Computed values

## InGa6As4Sb3 [Cm]
DFT (LDA) results
remark: doubtful: it includes the strain energy of another functional's geometry
formation enthalpy: -0.18 eV atom⁻¹

## In3SbS3 [Cm]
r²SCAN+SOC results
remark: doubtful: it includes the strain energy of another functional's geometry
formation enthalpy: -0.54 eV atom⁻¹